Simulation summary

## Al$_{3}$Ga$_{3}$S$_{6}$TeSe$_{2}$ in Cm, no. 8
r2SCANh results
calculated electronic band gap: 1.65 eV